DFT results

When FeRh₈Pt₂ (space group C2/m) is calculated with r2SCAN, the volume per atom is 14 A^3/atom. When SeF (space group P1) is calculated with r2SCAN+rVV10 shifted to the HSE06 gap, the 589 nm refractive index along an indicatrix axis inclined at 42° to b is 1.95, the refractive index at 589 nm at 47° to the c axis is 2.18 and the real part of the refractive index for E ∥ a at 589 nm is 2.59. We ran r2SCAN+rVV10 shifted to the HSE06 gap on C₆H₁₂Ga₄O₁₈P₆ (space group P1̄) and found that its index of refraction at 31° to the a-axis for a wavelength of 589 nm is 1.63, its 589 nm refractive index along an indicatrix axis inclined at 25° to b is 1.64 and its refractive index at 589 nm at 39° to the c axis is 1.65. When MnRh₂Zn (space group Fm3̄m) is calculated with r2SCAN, the single-crystal elastic constant C11 is 250 GPa, the single-crystal elastic constant C12 is 156 GPa and the single-crystal elastic constant C44 is 123 GPa. When Fe₂PdBr₆Cl₂ (space group P3̄) is calculated with r2SCAN+U+rVV10, the Bader partial charge averaged over Fe sites is 1.45 e, the Bader partial charge averaged over Pd sites is 0.67 e, the Bader partial charge averaged over Br sites is -0.42 e and the Bader partial charge averaged over Cl sites is -0.52 e. We ran r2SCAN on ScCoNi₂Ga₄ (space group R3̄m) and found that its Ga 4s PDOS per atom integrated over occupied states is 1.1, its mean energy of the filled gallium 4s states measured from the Fermi level is -7.17 eV, its Ga 4p PDOS per atom integrated over occupied states is 2.4 and its mean energy of the filled gallium 4p states measured from the Fermi level is -3.91 eV. We ran r2SCAN+U on Cs₂KUF₈ (space group I4̄m2) and found that its heat of formation is -3.4 eV per atom. When BaSr₂In₆O₁₂ (space group P6̄) is calculated with r2SCAN, the single-crystal elastic constant C11 is 214 GPa, the single-crystal elastic constant C12 is 99.0 GPa, the single-crystal elastic constant C13 is 96.3 GPa, the single-crystal elastic constant C33 is 282 GPa and the single-crystal elastic constant C44 is 64.0 GPa. When SrIrPdGa₂ (space group P4/nmm) is calculated with r2SCAN, the Bader partial charge averaged over Sr sites is 1.42 e, the Bader partial charge averaged over Ir sites is -1.01 e, the Bader partial charge averaged over Pd sites is -1.03 e and the Bader partial charge averaged over Ga sites is 0.32 e. When Zr₂AlGe (space group P2₁/m) is calculated with r2SCAN, the volume per atom is 19 A^3/atom. When FeRhIr₄ (space group Pmmm) is calculated with r2SCAN + spin-orbit coupling, the magnetic anisotropy energy density is 3.04 MJ/m³, the anisotropy energy E_ani is 1.6 meV per magnetic atom, the magnetic anisotropy field HK is 21 T, the magnetic hardness parameter √(K/(μ₀M_s²)) is 5.35, the theoretical limit of the magnetic energy product (BH)_max is 27 kJ/m³ and the net spin magnetization is 0.37 T. We ran r2SCAN+rVV10 on C₄H₁₂Cu₃N₂₀ (space group P1̄) and found that its hole effective mass parallel to the layers is 5.9 m0, its mdh* is 6.5 m0, its hole effective density of states (Nv) at room temperature is 4.1e+20 cm^-3, its energy offset ΔE to the next same-spin valence band is 0.00 eV and its energy separation between the spin-up and spin-down valence-band maxima is 0.01 eV. We ran r2SCAN on Pd₄Zn₈In (space group Pmm2) and found that its ωp is 5.93 eV, its RMS Fermi velocity is 7.75 ×10⁵ m/s, its resistivity–mean free path product (ρλ) is 12.7 ×10⁻¹⁶ Ω m², its ħω_p,min is 4.67 eV, its largest principal value of ωp is 7.36 eV and its ρλ along the most favorable axis is 8.63 ×10⁻¹⁶ Ω m². When PbCrNbO₆ (space group P3̄1c) is calculated with r2SCAN+U, the heat of formation is -2.2 eV per atom. When Ti₃Nb₃Sn₂ (space group R32) is calculated with r2SCAN, the dNN(Ti–Nb) is 2.63 Å and the dNN(Ti–Sn) is 2.92 Å. We ran r2SCAN+rVV10 on C11H21AlO6 (space group P-1) and found that its average Bader volume of Al is 4.1 Å^3, its average Bader volume of H is 7.1 Å^3, its average Bader volume of C is 8.9 Å^3 and its average Bader volume of O is 15.1 Å^3. When YTa₂Fe₃ (space group P4/mmm) is calculated with r2SCAN, the optical reflectivity R at 450 nm is 51 %, the optical reflectivity R at 550 nm is 52 %, the optical reflectivity R at 633 nm is 54 % and the optical reflectivity R at 650 nm is 54 %. When Sc₆CoIr₅ (space group Cmmm) is calculated with r2SCAN, the volume per atom is 16 A^3/atom. We ran r2SCAN on Ti₁₂CuSn₃ (space group Pmmm) and found that its magnetization M is 0.0 μB/atom. When RbBaVS₄ (space group P2₁/m) is calculated with r2SCAN+rVV10, the energy above the ground-state hull is 0.0 meV per atom, the cohesive energy per atom is 4.53 eV per atom and the theoretical density is 3.39 g cm⁻³. We ran r2SCAN+rVV10 on BaGa2SnSe6 (space group C2/c) and found that its Ba 5p PDOS per atom integrated over occupied states is 6.0, its centre of gravity of the occupied Ba 5p states with respect to the top of the valence band is -12.24 eV, its Ga 4s PDOS per atom integrated over occupied states is 1.0, its centre of gravity of the occupied Ga 4s states with respect to the top of the valence band is -7.14 eV, its Ga 4p PDOS per atom integrated over occupied states is 1.7 and its Sn 5s PDOS per atom integrated over occupied states is 1.3. When Fe₅Si (space group P3̄m1) is calculated with r2SCAN, the bulk elastic modulus is 177 GPa. When Sc₃NiIr₂Sn₃ (space group P6̄2m) is calculated with r2SCAN (remark: metallic, and in good metals electrons carry most of the heat), the B/G is 1.90, the longitudinal acoustic velocity is 4.93 km s⁻¹, the S-wave velocity VS is 2.74 km s⁻¹, the Debye velocity is 3.05 km s⁻¹, the TD is 346 K and the minimum lattice thermal conductivity κ_min is 0.84 W m⁻¹ K⁻¹. We ran r2SCAN on chromium(III) nitride (space group P6₃/mmc) and found that its single-crystal elastic constant C11 is 462 GPa, its single-crystal elastic constant C12 is 125 GPa, its single-crystal elastic constant C13 is 148 GPa, its single-crystal elastic constant C33 is 653 GPa and its single-crystal elastic constant C44 is 227 GPa.